DFT results

[r²SCAN+rVV10] AlN (0001̄) surface, H-covered, reaction SiH2Cl2(g) + H* → SiH2Cl* + HCl(g) (exchange with a surface group; the molecule's Cl atom bonds to the surface group's H atom, and the rest of the molecule stays on the surface) at a surface N atom, three-quarter H coverage of the outermost atoms, 1.00 nm² cell (remark: charges from the smooth valence density): Bader charge on the reacting N atom in the transition state = -2.23 e, Bader charge on the reacting H atom in the transition state = 0.41 e, Bader charge on the reacting Si atom in the transition state = 2.78 e, Bader charge on the reacting Cl atom in the transition state = -0.61 e